* AlCl3 adsorbed on Si(100)-(2×1), with one Br on each dimer atom, coverage 0.85 per nm², intact: rev-vdW-DF2//r2SCAN+rVV10 (remark: not checked against measurements; counts from the monomer, though the vapour can be largely dimers) adsorption energy, defined as E(adsorbate/surface) − E(surface) − E(free adsorbate) -0.46 eV
* hexafluorobutadiene adsorbed on bare α-quartz SiO2(0001), closed by siloxane bridges, coverage 0.70 per nm², intact: HSE06-D3//r2SCAN+rVV10 (remark: not checked against measurements) adsorption energy, defined as E(adsorbate/surface) − E(surface) − E(free adsorbate) -0.36 eV
* ZnEt2 adsorbed on fluorinated monoclinic HfO2(-111), with 18.3 F per nm², coverage 0.76 × 10¹⁴ cm⁻², molecular state: RPA+rSE@PBEsol//r2SCAN+rVV10 (remark: not checked against measurements; the surface is metastable, as it has a lower form; a bond of the surface opens) adsorption energy, defined as E(adsorbate/surface) − E(surface) − E(free adsorbate) -0.64 eV
* Pt(MeCp)Me3 adsorbed on bare α-Al2O3(0001), coverage 0.73 × 10¹⁴ cm⁻², molecular state: ωB97M-V//r2SCAN+rVV10 (remark: not checked against measurements) adsorption energy, defined as E(adsorbate/surface) − E(surface) − E(free adsorbate) -1.31 eV
* BuOH adsorbed on bare Mo(110), coverage 0.89 × 10¹⁴ cm⁻², molecular state: r2SCAN+rVV10 (remark: this method missed its lab check) adsorption energy, defined as E(adsorbate/surface) − E(surface) − E(free adsorbate) -1.28 eV
* HF on Cl- and NH-terminated β-Si₃N₄(0001) (6.0 and 6.0 per nm², respectively), coverage 0.67 × 10¹⁴ cm⁻², molecular state: ωB97M-V//r2SCAN+rVV10 (remark: not checked against measurements; at best metastable, as a reacted form is lower in r2SCAN+rVV10) adsorption energy, defined as E(adsorbate/surface) − E(surface) − E(free adsorbate) -0.16 eV
* EtSH adsorbed on Ru(0001), with a quarter layer of O in hcp hollows (2×2), coverage 0.99 × 10¹⁴ cm⁻², molecular state: RPA@PBEsol//r2SCAN+rVV10 (remark: not checked against measurements) adsorption energy, defined as E(adsorbate/surface) − E(surface) − E(free adsorbate) -1.41 eV